Calculated properties

Crystal & Symmetry & System & Theory & θ$_{D}$ from the mean sound velocity [K] \\
\hline
monoclinic TiPtGe & P2$_{1}$/m & constrained to the VPtGe lattice & r2SCAN meta-GGA & 342.9 \\
monoclinic SrMgAg$_{2}$Au$_{3}$ & C2 & constrained to the CaMgAg$_{2}$Au$_{3}$ lattice & DFT (PBEsol) & 211.8 \\